| formula | system | functional | remark | result |
|---|---|---|---|---|
| dehydrated a-SiO2 surface carrying free OH groups (1.4 per nm²) alongside strained, exposed Si atoms | C atom (bonded to 3 H and N; one of 8 alike) of intact adsorbed Zr(NMe2)4, coverage 0.69 per nm² | PBEsol ΔSCF on r2SCAN+rVV10 geometries | not checked against measurements; one small patch, and a learned potential made the glass; the surface is metastable, as it has a lower form | carbon 1s core-level binding-energy shift relative to gas-phase TDMAZ C bonded to 3 H and N, averaged over 8 atoms 0.78 eV |
| one H atom filling a single Co vacancy 3.8 Å beneath the Co/Si-terminated (110) facet of CoSi2 | H sits at the side of the vacancy, whose formation is included | RPBE on rescaled rev-vdW-DF2 geometries | the same calculation in rev-vdW-DF2 missed its lab check on pure metals | substitutional formation energy of H on the Co site relative to ½ H2(g) and ferromagnetic bulk Co 2.49 eV |
| otherwise hydrogen-covered germanium (110) surface | reaction SiCl3* + H* → SiCl2* + HCl(g) (elimination from an adsorbed fragment; the group's Cl leaves with the other site's H) at two bonded surface atoms (Ge-SiCl3 and Ge-H), 1.36 nm² cell | rev-vdW-DF2//r2SCAN+rVV10 | not checked against measurements | best-site reaction energy, products separated 2.19 eV |
| a-In-Zn-O (cation ratio In:Zn = 5:1) | Zn atom (bonded to 4 O; 2.30 Å from the defect) at interstitial H (charge +1; as a hydroxyl; nearest metals Zn at 2.3 Å, In at 2.4 Å, In at 2.4 Å, In at 2.6 Å and In at 3.7 Å) | LAK on r2SCAN geometries | such values missed their lab check; a learned potential made the glass | ⁶⁷Zn quadrupole coupling C_Q (eQV_zz/h) 26.5 MHz |